First-principles data

Sc<sub>3</sub>Ni<sub>3</sub>Ga<sub>3</sub>H<sub>2</sub> (P-62m)
functional: r2SCAN meta-GGA
E<sub>form</sub>: -0.67 eV atom⁻¹